{"compound": "an O vacancy with added N near the interface of amorphous SiO2 on amorphous InGaZnO4", "system": "0.7 Å into the amorphous InGaZnO4 from interface 2", "method": "DFT-HSE06", "remark": "one site in one model", "spin-only total magnetic moment of the supercell, charge state +2 [μ_B]": 1, "distance from the N atom to its nearest bonded neighbor, O, in the +2 charge state [angstrom]": 1.324, "q_IAO(N), charge state +2 [e]": -0.32, "largest local magnetic moment by Hirshfeld analysis, on N, charge state +2 [μ_B]": 0.61}
{"compound": "a C dangling bond (backed by three Si) near the interface of SiO2 on the polar faces of 4H-SiC", "system": "1.0 Å into the 4H-SiC from interface 2, the C face, (000-1), of 4H-SiC against SiO2", "method": "DFT-HSE06", "remark": "one site in one model", "spin-only total magnetic moment of the supercell, charge state -1 [μ_B]": 0.00, "distance from the C atom to its nearest bonded neighbor, Si, in the -1 charge state [angstrom]": 1.79, "q_IAO(C), charge state -1 [e]": -1.19}
{"compound": "H_i in the interfacial region of SiO2 on Si(110)", "system": "1.5 Å into the Si from interface 1, bonded to 2 Si at charge +1, bonded to 1 Si at charge -1", "method": "DFT-HSE06", "remark": "one site in one model", "spin-only total magnetic moment of the supercell, charge state 0 [μ_B]": 1, "distance from the H atom to its nearest bonded neighbor, Si, in the 0 charge state [angstrom]": 1.519, "q_IAO(H), charge state 0 [e]": -0.16, "largest local magnetic moment by Hirshfeld analysis, on Si, charge state 0 [μ_B]": 0.41}